Crystal; Symmetry; Case; Theory; H–O bond length at the defect [Å]; d(H···O) from the defect H to the closest acceptor it faces [Å]
hexagonal lanthanum oxide; P-3m1, no. 164; pair made of hafnium incorporated on the lanthanum sublattice and a hydrogen interstitial (Hf_La–H_i), C1 geometry, q = +2; HSE06 at r2SCAN's lattice; 0.984; 1.671